Calculated properties

r2SCAN+rVV10 run on La3SrTe4 (R-3m, No. 166) finished: mean imaginary relative permittivity ε″ due to interband transitions in the 800–2500 nm range = 11.7, average 700–1350 nm optical absorption per particle volume for a small spherical nanoparticle in water = 24.5 μm² per μm³, average 400–700 nm optical absorption per particle volume for a small spherical nanoparticle in water = 12.7 μm² per μm³
DFT (r2SCAN) run on MAX-phase InNZr2 finished: mean imaginary relative permittivity ε″ due to interband transitions in the 800–2500 nm range = 27.3, average 700–1350 nm optical absorption per particle volume for a small spherical nanoparticle in water = 4.8 μm² per μm³, average 400–700 nm optical absorption per particle volume for a small spherical nanoparticle in water = 14.5 μm² per μm³